SevenNet-l3i5+D3(BJ) (machine-learned potential) gives ordered LiTa0.5Nb0.5O3 (C2, No. 5) a softest optical mode frequency at q = 0 (negative if unstable) of 35.45 1/cm.